- Ga4Ti2Sc(101) surface (I4/mmm), 16.6 Å film: HISS (remark: doubtful: it includes the strain energy of another functional's geometry) surface energy 1.62 J m-2
- TiRhP (P-62m), (10-10) surface, 16.2 Å film: DFT-r2SCAN (remark: doubtful: it includes the strain energy of another functional's geometry) surface energy 2.37 J m-2
- Cu3BiS4 (Pmn21), (110) surface, 9.9 Å film: PET-OMAD-S (machine-learned potential) surface energy 0.33 J m-2
- AlCuCoRu(110) surface (F-43m), 4.1 Å film: DFT-PBEsol surface energy 2.07 J m-2
- LaScPd2 (P4/mmm), (110) surface, 4.8 Å film: r²SCAN+SOC surface energy 0.87 J m-2
- AlTaTi(10-10) surface (P6_3/mmc), 7.9 Å film: DFT-PBEsol surface energy 2.57 J m-2
- IrFe2(110) surface (C2/m), 5.3 Å film: DFT (LDA) (remark: doubtful: it includes the strain energy of another functional's geometry) surface energy 3.75 J m-2
- WYN3(001) surface (Cmcm), 12.0 Å film: PET-OMAD-S (machine-learned potential) surface energy 1.19 J m-2
- ZnMgSr(101) surface (P4/nmm), 7.9 Å film: PBEsol+D3(BJ) (remark: doubtful: it includes the strain energy of another functional's geometry) surface energy 0.96 J m-2
- GaIrSc(10-10) surface (P-62m), 6.1 Å film: PET-OMat-S (machine-learned potential) surface energy 1.44 J m-2
- Ni2PdCo2(10-11) surface (R-3m), 6.6 Å film: EAM (force field) surface energy 1.90 J m-2
- NiAuSb(110) surface (F-43m), 8.5 Å film: MS-B86bl (remark: doubtful: it includes the strain energy of another functional's geometry) surface energy 0.91 J m-2
- Ga3Ba2Si(11-20) surface (P-6m2), 4.3 Å film: GAM (remark: doubtful: it includes the strain energy of another functional's geometry) surface energy 0.54 J m-2
- FeMoTi2(110) surface (P4/mmm), 4.3 Å film: PET-OMat-S (machine-learned potential) surface energy 2.07 J m-2
- SrTe3(100) surface (P-42_1m), 7.8 Å film: DFT-PBEsol surface energy 0.14 J m-2
- lead metastannate(11-20) surface (R-3), 8.2 Å film: DFT-PBEsol surface energy 0.69 J m-2